Simulation summary

Task: estimate the r2SCAN+rVV10 result for BaAg2TiF8 (P2/m, No. 10) ((100) plane strained biaxially by -1.5%).
Answer: volume per atom 14.9 Å³/atom

Task: estimate the TM result for Li2AgAuZrS4 (I222).
Answer: volume per atom 21.1 Å³/atom

Q: What does GGA-PBEsol give for PtPdSi4 (P4/mmm, No. 123) (at a pressure of 15 GPa)?
A: The volume per atom is 14.6 Å³/atom.

Task: estimate the PET-MAD-S 1.6 (machine-learned potential) result for Hf2TiN2 (R-3m).
Answer: volume per atom 12.9 Å³/atom